First-principles data

cobalt gold selenide (Co2AuSe4) (I41/amd), neutral Co monovacancy, supercell of 28 atoms by r2SCAN+rVV10 → density of states within about 0.4 eV of the Fermi level 0.495 states/eV per atom
CPb3 (Pmmn) by DFT-PBEsol → density of states within about 0.4 eV of the Fermi level 0.453 states/eV per atom
intermetallic MoPd3 (I4/mmm) by vdW-DF3-opt2 → density of states within about 0.2 eV of the Fermi level 0.776 states/eV per atom, mean Fermi velocity 3.730 10⁵ m/s
CdZn4Se4Te (Imm2), (010) surface, 8.2 Å film by DFT (r2SCAN) → surface energy 0.36 J/m²
barium hafnium arsenide (BaHfAs2) (R-3m), neutral Hf-on-Ba antisite defect, 28-atom supercell, referenced to the pure elements by DFT-PBEsol → formation energy 1.88 eV
BaSrCa2Sb2O (I4mm), (100) slab, slab thickness = 12.0 Å by DFT (r2SCAN) → surface energy 0.97 J/m²
MgY2S3 (P-3m1) by DFT-PBEsol → elastic constant C44 65.13 GPa, Poisson's ratio (Hill average) 0.272, longitudinal speed of sound in a polycrystal 6.043 km/s, transverse speed of sound in a polycrystal 3.381 km/s, elastic Debye temperature 416.1 K
AgAlS2O8 (C2/m) by DFT-PBEsol → volume 12.4 Å³ per atom
intermetallic W2Mo13 (P-1), (110) slab, slab thickness = 8.4 Å by r2SCAN+SOC → computed band gap 0.00 eV
iridium(III) sulfide (Ir2S3) (Pbcn) by MS0 → computed widest gap near the Fermi level 1.129 eV, computed gap between filled and empty levels 1.129 eV
Ga4Se3S (Pmc21), sheet, 1 layer thick by rVV10 → formation energy -0.54 eV per atom
La2Fe2CSi2 (C2/m) by DFT (r2SCAN) → elastic Debye temperature 388.5 K
InSb5Te9 (P3m1), neutral Sb vacancy (site 4 of 5), 45-atom cell, from the pure elements by r2SCAN+D3(BJ) → formation energy 1.70 eV
Ba2MgSeO6 (Fm-3m), neutral Mg vacancy, 40-atom cell by DFT-PBEsol (remark: doubtful: the moment doesn't fit the electron count, so bands are partly filled on this k-mesh) → net spin moment of the cell 0.667 μB, largest spin moment on one atom 0.040 μB
intermetallic LaPdCd (P-62m), (10-10) slab, slab thickness = 6.6 Å by DFT (r2SCAN) → density of states within about 0.2 eV of the Fermi level 0.768 states/eV per atom
V5SeS3 (Cm) by DFT (r2SCAN) → density of states within about 0.4 eV of the Fermi level 0.618 states/eV per atom, energy of mixing from V5Se4 and V5S4 in the I4/m structure 4.225 meV/atom